[r2SCAN ΔSCF on r2SCAN+rVV10 geometries] Al2O3(0001) (α phase, clean surface), surface Al atom (bonded to 3 O, and to N of the adsorbate; 0.3 Å above the adsorbate-free surface's top heavy atom; one of 2 alike) beside intact adsorbed SiH(NMe2)3, adsorbate coverage of 0.73 per nm² (remark: its lab check passed, but had no case like this): Al 2p3/2 BE shift from the substrate signal = -0.35 eV, initial-state contribution to the Al 2p3/2 core-level shift relative to the substrate peak = -0.58 eV, final-state relaxation term in BE(Al 2p3/2) − BE(substrate Al 2p3/2) = 0.23 eV
[r2SCAN ΔSCF on r2SCAN+rVV10 geometries] bare RuAl(110), Al atom (bonded to 3 C, and to 2 Ru and Al of the surface) of intact adsorbed AlEt3, coverage 1.00 per nm² (remark: its lab check passed, but had no case like this): Al 2p3/2 BE shift from the substrate signal = 0.64 eV, initial-state contribution to the Al 2p3/2 core-level shift relative to the substrate peak = 0.25 eV, final-state relaxation term in BE(Al 2p3/2) − BE(substrate Al 2p3/2) = 0.39 eV